DFT results

Formula  Symmetry  Case  Theory  Result
RuTi  Pm-3m  bound O–vacancy pair, with the vacancy on the Ti site,, O with 1 Ru and 4 Ti neighbors, one Ru having left its site to become an antisite on the Ti sublattice  r2SCAN  ħω_min of the three O normal modes (frozen host) 52 meV; intermediate ħω of the three localized O modes in a rigid host lattice 58 meV; highest of the three localised-mode energies of oxygen (frozen host) 66 meV
Ta<sub>2</sub>C (tantalum hemicarbide)  P-3m1  O interstitial migration, O adjacent to 3 Ta and 1 C at the highest saddle for diffusion parallel to the (001) plane  r2SCAN  energy ħω of the lower of the two O modes transverse to the diffusion path (frozen lattice) 81 meV; upper local-mode energy ħω_⊥ of oxygen transverse to the path (frozen host) 89 meV